Computed values

- Zn2PN3 (Cmc21): DFT-r2SCAN ΔHf -0.5 eV per atom
- Ca2BiCl (R-3m), gap: HSE06, wavelength: 589, thickness: 500: r2SCAN+rVV10 with independent particles and HSE06's gap, at long wavelengths long-wavelength refractive index (IPA) 2.67, IPA birefringence Δn(0) in the static limit 0.049
- vacancy-ordered double perovskite K2TiCl6: DFT-HSE06 computed smallest valence-to-conduction band separation at the same k-point 3.41 eV